a 4-layer stack of MoSe2 in AbA BcB AbA BcB stacking (sites lettered from the bottom, anions in capitals) was studied in HSE06-D3(BJ) on r²SCAN+rVV10 geometries (remark: not checked against measurements), where its electrostatic potential step (vacuum above minus below) equals -46.6 mV and its out-of-plane 2D polarization (positive upward) equals -0.413 pC/m.
Within HSE06-D3(BJ) on r²SCAN+rVV10 geometries, a 4-layer MoS₂ slab with stacking order AbA-BcB-AbA-BaB (stacking listed bottom to top, anions in uppercase) (remark: not checked against measurements) is found to have an electrostatic potential step (vacuum above minus below) of 0.8 mV and an out-of-plane 2D polarization (positive upward) of 0.007 pC/m.
Within r²SCAN+rVV10, a bilayer of α-In2Se3-type Ga2S3 (fourfold side down) in AbBcA BaAcB stacking (stacking listed bottom to top, anions in uppercase) (remark: not checked against measurements) is found to have an electrostatic potential step (vacuum above minus below) of -3138.1 mV and an electron transfer from the lower layer to the upper of -1.65 ×10¹² cm⁻².
Within HSE06-D3(BJ) on r²SCAN+rVV10 geometries, a 5-layer stack of WS2 in AbA BcB CaC AcA CbC stacking (stacking listed bottom to top, anions in uppercase) (remark: not checked against measurements) is found to have an electrostatic potential step (vacuum above minus below) of -146.3 mV and an out-of-plane 2D polarization (positive upward) of -1.295 pC/m.
Within optB86b-vdW, a parallel bilayer of HfS2 on H-MoTe2 in AbA AbC stacking (sites lettered from the bottom, anions in capitals, strained to a common lattice) (remark: not checked against measurements; rough, as the gap is nearly or fully closed) is found to have an electrostatic potential step (vacuum above minus below) of -342.6 mV.
a stack of α-In2Se3-type In2S3 (fourfold side down), α-In2Se3-type In2S3 (fourfold side down) and α-In2Se3-type In2S3 (fourfold side up) (bottom to top) in AbBcA BaAcB AcBbA stacking (sites lettered from the bottom, anions in capitals) was studied in LDA (remark: not checked against measurements; rough, as the gap is nearly or fully closed), where its electrostatic potential step (vacuum above minus below) equals -1091.0 mV and its out-of-plane 2D polarization (positive upward) equals -9.660 pC/m.
a bilayer of H-MoSTe (S-Mo-Te from the bottom) on WSe2 midway between AbA BaB and AbA CbC stacking (stacking written from the bottom layer up, anion sites capitalized, lattice mismatch fully accommodated by strain) was studied in rev-vdW-DF2 (remark: not checked against measurements), where its electrostatic potential step (vacuum above minus below) equals 1325.5 mV.
Within optB86b-vdW, a parallel bilayer of GaS in AbbA BccB stacking (sites lettered from the bottom, anions in capitals) (remark: not checked against measurements) is found to have an electrostatic potential step (vacuum above minus below) of -16.2 mV, an interlayer shear mode of rigid layers of 16.5 cm-1, an interlayer breathing mode of rigid layers of 30.8 cm-1 and a mean electrostatic potential at the upper layer's atoms minus the lower's of -15.9 mV.
an antiparallel bilayer of MgCl2 on H-MoTe2 midway between AbA BaC and AbA CbA stacking (stacking written from the bottom layer up, anion sites capitalized, lattice mismatch fully accommodated by strain) was studied in HSE06-D3(BJ) on r²SCAN+rVV10 geometries (remark: not checked against measurements), where its electrostatic potential step (vacuum above minus below) equals 129.4 mV.
monolayer WSe₂ on bilayer MoSe₂ with the bottom-to-top stacking sequence AbA CaC AcA (stacking written from the bottom layer up, anion sites capitalized, lattice mismatch fully accommodated by strain) was studied in HSE06-D3(BJ) on r²SCAN+rVV10 geometries (remark: not checked against measurements), where its electrostatic potential step (vacuum above minus below) equals 75.4 mV and its out-of-plane 2D polarization (positive upward) equals 0.668 pC/m.
Within rev-vdW-DF2 in Quantum ESPRESSO on VASP's geometries, a bilayer of α-In2Se3 (fourfold side down) in AbBcA BcCaB stacking (sites lettered from the bottom, anions in capitals) (remark: not checked against measurements; rough, as the gap is nearly or fully closed; a layer's own planes slip at some shifts, so it may keep its form only by symmetry) is found to have an electrostatic potential step (vacuum above minus below) of -1914.6 mV.
Within rev-vdW-DF2, a parallel bilayer of PtSe2 on HfSe2 in AbC BcA stacking (sites lettered from the bottom, anions in capitals, strained to a common lattice) (remark: not checked against measurements) is found to have an electrostatic potential step (vacuum above minus below) of -35.1 mV, an interlayer shear mode of rigid layers of 10.6 cm-1 and an interlayer breathing mode of rigid layers of 26.0 cm-1.
Within HSE06-D3(BJ) on r²SCAN+rVV10 geometries, a 5-layer stack of BN in Ab Ba Cb Ba Ab stacking (stacking listed bottom to top, anions in uppercase) (remark: not checked against measurements) is found to have an electrostatic potential step (vacuum above minus below) of 0.0 mV and an out-of-plane 2D polarization (positive upward) of 0.000 pC/m.
an anti-aligned ZrSe₂ bilayer in the AbC AcB registry (under +4% biaxial strain, stacking listed bottom to top, anions in uppercase) was studied in rev-vdW-DF2 (remark: not checked against measurements), where its electrostatic potential step (vacuum above minus below) equals 47.2 mV, its interlayer shear mode of rigid layers equals 13.6 cm-1, its interlayer breathing mode of rigid layers equals 31.5 cm-1 and its mean electrostatic potential at the upper layer's atoms minus the lower's equals 39.1 mV.
Within r²SCAN+rVV10, bilayer WSi₂N₄ in the parallel AbBcBbA BcCaCcB configuration (stacking listed bottom to top, anions in uppercase) (remark: not checked against measurements) is found to have an electrostatic potential step (vacuum above minus below) of 133.6 mV, a mean electrostatic potential at the upper layer's atoms minus the lower's of 130.3 mV and an electron transfer from the lower layer to the upper of -2.70 ×10¹² cm⁻².
Within optB86b-vdW, a bilayer of GaSe-type In2SSe (Se-In-In-S from the bottom) on InSe in AbbA BccB stacking (stacking written from the bottom layer up, anion sites capitalized, lattice mismatch fully accommodated by strain) (remark: not checked against measurements) is found to have an electrostatic potential step (vacuum above minus below) of -245.1 mV, an interlayer shear mode of rigid layers of 13.2 cm-1 and an interlayer breathing mode of rigid layers of 23.9 cm-1.
a parallel bilayer of InSe in AbbA BccB stacking (sites lettered from the bottom, anions in capitals) was studied in rev-vdW-DF2 in Quantum ESPRESSO on VASP's geometries (remark: not checked against measurements), where its electrostatic potential step (vacuum above minus below) equals -8.8 mV.
a bilayer of H-MoSTe (S-Mo-Te from the bottom) on MoSe2 in AbA AcA stacking (stacking written from the bottom layer up, anion sites capitalized, lattice mismatch fully accommodated by strain) was studied in rev-vdW-DF2 (remark: not checked against measurements), where its electrostatic potential step (vacuum above minus below) equals 1384.6 mV.
Within rev-vdW-DF2, a bilayer of WSSe (Se-W-S from the bottom) on WSe2 midway between AbA BaB and AbA CbC stacking (stacking written from the bottom layer up, anion sites capitalized, lattice mismatch fully accommodated by strain) (remark: not checked against measurements) is found to have an electrostatic potential step (vacuum above minus below) of -708.0 mV.
an antiparallel bilayer of boron phosphide on MoS2 in AbA Ba stacking (stacking written from the bottom layer up, anion sites capitalized, lattice mismatch fully accommodated by strain) was studied in rev-vdW-DF2 in Quantum ESPRESSO on VASP's geometries (remark: not checked against measurements), where its electrostatic potential step (vacuum above minus below) equals 164.8 mV.
Within r²SCAN+rVV10, an anti-aligned HfS₂ bilayer in the AbC AcB registry (stacking listed bottom to top, anions in uppercase) (remark: not checked against measurements) is found to have an electrostatic potential step (vacuum above minus below) of 33.0 mV, a mean electrostatic potential at the upper layer's atoms minus the lower's of 25.8 mV and an electron transfer from the lower layer to the upper of -0.79 ×10¹² cm⁻².
Within HSE06-D3(BJ) on r²SCAN+rVV10 geometries, an R-type (AbA BcB) heterobilayer of WSSe atop MoSe₂ (Se-W-S with Se at the interface) (stacking written from the bottom layer up, anion sites capitalized, lattice mismatch fully accommodated by strain) (remark: not checked against measurements) is found to have an electrostatic potential step (vacuum above minus below) of -747.5 mV.
a WS₂(bottom)/MoS₂(middle)/WS₂(top) trilayer in AbA CaC AbA registry (stacking written from the bottom layer up, anion sites capitalized, lattice mismatch fully accommodated by strain) was studied in HSE06-D3(BJ) on r²SCAN+rVV10 geometries (remark: not checked against measurements), where its electrostatic potential step (vacuum above minus below) equals 0.0 mV and its out-of-plane 2D polarization (positive upward) equals 0.000 pC/m.
an antiparallel bilayer of CdI2-type PbCl2 on InSe in AbbA CbA stacking (stacking written from the bottom layer up, anion sites capitalized, lattice mismatch fully accommodated by strain) was studied in optB86b-vdW (remark: not checked against measurements), where its electrostatic potential step (vacuum above minus below) equals 82.3 mV, its interlayer shear mode of rigid layers equals 14.3 cm-1 and its interlayer breathing mode of rigid layers equals 23.6 cm-1.